WPd$_8$ (I4/mmm) by DFT (r2SCAN) => bulk modulus K 205 GPa